{"compound": "K35F37", "space_group": "P-1", "method": "r2SCAN+rVV10", "shear modulus [GPa]": 17, "Young's modulus [GPa]": 43}
{"compound": "Th2H2Se", "space_group": "P-3m1", "method": "DFT (r2SCAN)", "shear modulus [GPa]": 24.1, "Young's modulus [GPa]": 66.7}
{"compound": "tetrataenite (FeNi)", "method": "DFT-PBE", "shear modulus [GPa]": 91, "Young's modulus [GPa]": 236}
{"compound": "Rh2MnSi", "space_group": "R-3m", "method": "DFT (r2SCAN)", "shear modulus [GPa]": 62, "Young's modulus [GPa]": 170}
{"compound": "GdCu4Al", "space_group": "Cmmm", "method": "DFT (r2SCAN)", "shear modulus [GPa]": 55, "Young's modulus [GPa]": 143}
{"compound": "NaPbLuO4", "space_group": "Pmc21", "method": "DFT (r2SCAN)", "shear modulus [GPa]": 54, "Young's modulus [GPa]": 139}
{"compound": "LaIr2SnGe", "space_group": "P4/nmm", "method": "DFT (r2SCAN)", "shear modulus [GPa]": 54, "Young's modulus [GPa]": 145}
{"compound": "ReO2Cl2", "space_group": "I4/mmm", "method": "r2SCAN+rVV10", "shear modulus [GPa]": 43, "Young's modulus [GPa]": 105}
{"compound": "LuPtC2", "space_group": "Amm2", "method": "DFT (r2SCAN)", "shear modulus [GPa]": 75, "Young's modulus [GPa]": 196}
{"compound": "L21 Co2TiGe", "method": "DFT (r2SCAN)", "shear modulus [GPa]": 99, "Young's modulus [GPa]": 255}
{"compound": "Co3Al3Cr2O12", "space_group": "R3", "method": "r2SCAN+U", "shear modulus [GPa]": 145.5, "Young's modulus [GPa]": 363}
{"compound": "NiSn(BO3)2", "space_group": "R-3", "method": "r2SCAN+U", "shear modulus [GPa]": 92, "Young's modulus [GPa]": 236}